Simulation summary

Ra2SrPaO6 [C2/m, monoclinic] was studied in r²SCAN, where its saturation magnetization equals 0.063 T and its electron spin polarisation at εF equals -100 %.

Within r2SCAN+U, Cs2Sr2PuO6 [C2/m, monoclinic] is found to have a saturation magnetization of 0.099 T.

MgPuO4 [P2_1/c, monoclinic] was studied in r²SCAN, where its saturation magnetization equals 0.30 T.

Within r2SCAN+U, AgCoRhF6 [P312, trigonal] is found to have a saturation magnetization of 0.28 T.

Rb2KVF6 [C2/m, monoclinic] was studied in r2SCAN+U, where its saturation magnetization equals 0.13 T.

Rb3K2IrO6 [C2/m] was studied in r²SCAN, where its saturation magnetization equals 0.11 T and its electron spin polarisation at εF equals 100 %.

Within r²SCAN, ZnTcF6 [R-3] is found to have a saturation magnetization of 0.34 T.

Within r²SCAN, SrCuMn2Se4 [Cmcm, orthorhombic] is found to have a saturation magnetization of 0.60 T and an electron spin polarisation at εF of 99 %.

Within r²SCAN, NiPt5Ag2 [I4/mmm, tetragonal] is found to have a saturation magnetization of 0.19 T and an electron spin polarisation at εF of -6 %.

SrV3O9 [C222_1, orthorhombic] was studied in r²SCAN, where its saturation magnetization equals 0.053 T.

Sr2Ni9Ge [Cmmm, orthorhombic] was studied in r²SCAN, where its saturation magnetization equals 0.20 T and its electron spin polarisation at εF equals -48 %.

CaAmO(BO3) [Pnma, orthorhombic] was studied in r²SCAN, where its saturation magnetization equals 0.73 T.